Computed values

[PBE0-D3(BJ)/SMD//B3LYP-D4] the aqueous oxidation of the Ge-Si bond of Ge(SiH3)3-SiH3 (a cluster model of SiGe) by H2O2 with NH3, 3 further explicit waters, etchant at 1 mol/L, its parts already together, multistep oxidation (remark: this method missed its lab check): Gibbs energy change ΔG for forming the prereaction complex from the separated reactants at 25 °C = 28.2 kJ/mol, Gibbs free energy of the first transition state (Si-O bond formation) relative to the separated reactants at 25 °C = 59.4 kJ/mol, relative Gibbs free energy of Int1 (bond unbroken, 25 °C, separated reactants = 0) = 53.4 kJ/mol, Gibbs free energy of TS2 (Ge–Si bond cleavage) relative to the separated reactants at 25 °C = 63.7 kJ/mol, ΔG of IM2 relative to isolated reactants at 25 °C (bond broken, vacated site empty) = 41.3 kJ/mol, Gibbs free energy of TS3 relative to separated reactants, Ge-O bond formation with O-O cleavage, at 25 °C = 67.1 kJ/mol